Computed values

crystal, space group, case, theory, remark, result
ordered Hf₀.₅Zr₀.₅O₂, P1̄, "substitutional W on the Zr site (W_Zr), atomically ordered alloy", hybrid DFT (HSE06), -, "distance from the W atom to its nearest neighbour, O (charge +2) 1.86 Å; displacement of the W atom from the lattice site (charge +2) 0.03 Å; distance from the W atom to its nearest neighbour, O (charge +1) 1.92 Å; displacement of the W atom from the lattice site (charge +1) 0.04 Å; distance from the W atom to its nearest neighbour, O (charge 0) 2.02 Å; displacement of the W atom from the lattice site (charge 0) 0.05 Å"
Si2ON2, Cmc21, W on Si's site, hybrid DFT (HSE06), -, "distance from the W atom to its nearest neighbour, O (charge +2) 1.79 Å; displacement of the W atom from the lattice site (charge +2) 0.06 Å; distance from the W atom to its nearest neighbour, O (charge +1) 1.82 Å; displacement of the W atom from the lattice site (charge +1) 0.13 Å; distance from the W atom to its nearest neighbour, O (charge 0) 1.85 Å; displacement of the W atom from the lattice site (charge 0) 0.24 Å"
cubic SrTiO3, Pm-3m, interstitial W, DFT (r2SCAN), this charge state isn't settled, "distance from the W atom to its nearest neighbour, O (charge +1) 2.08 Å"
ferroelectric LiNbO₃, -, interstitial W atom (Wᵢ), DFT (r2SCAN), the guest may have taken a host atom's site, "distance from the W atom to its nearest neighbour, O (charge +6) 1.84 Å; distance from the W atom to its nearest neighbour, O (charge +5) 1.85 Å; distance from the W atom to its nearest neighbour, O (charge +2) 1.94 Å"
tetragonal rutile SnO₂, -, interstitial W atom (Wᵢ), DFT (r2SCAN), the guest may have taken a host atom's site, "distance from the W atom to its nearest neighbour, O (charge +6) 1.78 Å"
cuprite (Cu₂O), -, interstitial W atom (Wᵢ), DFT (r2SCAN), the guest may have taken a host atom's site; this charge state isn't settled, "distance from the W atom to its nearest neighbour, O (charge +3) 1.86 Å"
rutile TiO2, P42/mnm, interstitial W, DD-RSH-CAM, the guest may have taken a host atom's site; this charge state isn't settled, "distance from the W atom to its nearest neighbour, O (charge +6) 1.77 Å; distance from the W atom to its nearest neighbour, O (charge +4) 1.84 Å"
monoclinic Ga₂O₃, -, "substitutional W on the Ga site (W_Ga), 4i lattice site, nearest-neighbour shell of 6 O atoms, mean separation 2.00 Å", DD-RSH-CAM, -, "distance from the W atom to its nearest neighbour, O (charge +3) 1.83 Å; displacement of the W atom from the lattice site (charge +3) 0.05 Å; distance from the W atom to its nearest neighbour, O (charge +2) 1.90 Å; displacement of the W atom from the lattice site (charge +2) 0.01 Å; distance from the W atom to its nearest neighbour, O (charge +1) 1.95 Å; displacement of the W atom from the lattice site (charge +1) 0.03 Å"